{"formula": "rhombohedral ScGaO3", "sg": "R3c", "xc": "PET-OMAD-S (machine-learned potential)", "shear modulus (Hill average) [GPa]": 76.64, "Young's modulus (Hill average) [GPa]": 202.0, "elastic constant C11 [GPa]": 317.2, "elastic constant C12 [GPa]": 163.2, "elastic constant C13 [GPa]": 120.3, "elastic constant C33 [GPa]": 247.3}
{"formula": "hexagonal ScZn2Se3F", "sg": "P-6m2", "xc": "PET-MAD-S 1.6 (machine-learned potential)", "shear modulus (Hill average) [GPa]": 20.86, "Young's modulus (Hill average) [GPa]": 58.11, "elastic constant C11 [GPa]": 143.0, "elastic constant C12 [GPa]": 85.75, "elastic constant C13 [GPa]": 48.66, "elastic constant C33 [GPa]": 159.7}